Simulation summary

According to r2SCAN, EuCa2SnPb3 in C2/c has an enthalpy of formation of -0.57 eV per atom.
At the LAK level, Pt3TeS5 in #8 (remark: doubtful: it includes the strain energy of another functional's geometry) shows an enthalpy of formation of -0.42 eV per atom.
According to PBEsol, Ru4Ir3RhCo2 in C2 has an enthalpy of formation of 0.05 eV per atom.
At the r2SCAN level, Pb4Ca2Se3S3 in #47 shows an enthalpy of formation of -1.22 eV per atom.
At the r2SCAN level, Sn4Pb2S3Se3 in #164 shows an enthalpy of formation of -0.50 eV per atom.
According to HSE06, W2Te5Se in #1 (remark: doubtful: it includes the strain energy of another functional's geometry) has an enthalpy of formation of 0.00 eV per atom.
At the PBEsol level, In2AgAu6 in #136 shows an enthalpy of formation of -0.13 eV per atom.
According to LDA, Sn2AgAuCo in #156 (remark: doubtful: it includes the strain energy of another functional's geometry) has an enthalpy of formation of 0.10 eV per atom.
According to PBEsol, HgBe3TeS3 in #160 has an enthalpy of formation of -0.59 eV per atom.
According to r2SCAN+SOC, GaPdSc in #187 (remark: doubtful: it includes the strain energy of another functional's geometry) has an enthalpy of formation of -0.86 eV per atom.
According to r2SCAN+rVV10, W6Ag in C2/m (remark: doubtful: it includes the strain energy of another functional's geometry) has an enthalpy of formation of 0.37 eV per atom.
At the SCAN+rVV10 level, ScNi2Pt2Au in Imm2 shows an enthalpy of formation of -0.66 eV per atom.
At the TPSS level, Pt4SrSb4P2 in #9 (remark: doubtful: it includes the strain energy of another functional's geometry) shows an enthalpy of formation of -0.57 eV per atom.
According to MACE-MPA-0 (machine-learned potential), Ac4Ag4O4SeS3 in I4mm has an enthalpy of formation of -2.06 eV per atom.
According to rVV10, a two-dimensional (2D) nanosheet of CrSeI in #59 (1-layer) has an enthalpy of formation of -0.53 eV per atom.
According to r2SCAN, Pb6SeS3Te2 in #5 has an enthalpy of formation of -0.58 eV per atom.